Compound & Theory & Interface energy [J/m²] \\
\hline
film of TiPt$_8$ on InP(110) & r2SCAN meta-GGA & 0.14 \\
film of Lu$_3$Si$_5$ on BP(001) & r2SCAN meta-GGA & 0.54 \\
film of Ag on GaN(0001) & r2SCAN meta-GGA & 1.68 \\
film of NiSi on Si(100) & r2SCAN meta-GGA & 1.37 \\
film of Au on GaAs(100) & r2SCAN meta-GGA & 0.57 \\
film of TaRu on Ge(111) & r2SCAN meta-GGA & 0.17 \\
film of TaC on GaAs(110) & r2SCAN meta-GGA & 1.19 \\
film of PtGe$_2$ on GaP(100) & r2SCAN meta-GGA & 0.83 \\
film of Y$_5$Si$_3$ on Si(100), with H segregation & r2SCAN meta-GGA & 0.27 \\
film of Hf$_5$Si$_3$ on Si(110) & r2SCAN meta-GGA & 1.04 \\
film of ErSi on Ge(111) & r2SCAN meta-GGA & 0.49 \\
film of Nb$_3$Au on 3C-SiC(100) & r2SCAN meta-GGA & 1.74 \\